DFT results

Crystal, Space group, Method, Formation energy [eV per atom]
tetragonal LaAu2In2, I4/mmm, DFT-PBEsol, -0.61